cubic SnAgSb (F-43m) (+2.25% strain along the [001] axis, no transverse cell relaxation) was studied in r2SCAN+rVV10, where its E(ε) − E(0) equals 3.711 meV/atom and its applied uniaxial stress (σ > 0 for tension) equals 1.971 GPa.
Within GFN1-xTB (tight binding), trigonal GeSi₅ (P3m1) (ε_biax = -0.75% in the (0001) plane) is found to have an E(ε) − E(0) of 1.421 meV/atom and a half-trace of the in-plane stress tensor (compression negative) of -1.368 GPa.